Computed values

TaNb₃N₄ (P6̄m2, #187), (101̄0) face by DFT (r2SCAN) => surface energy per unit area 2.92 J m⁻²
Hf₃Zr₂Hg₂C₂N₂ (R3̄m, #166), (0001) face by DFT (r2SCAN) => surface energy per unit area 0.89 J m⁻²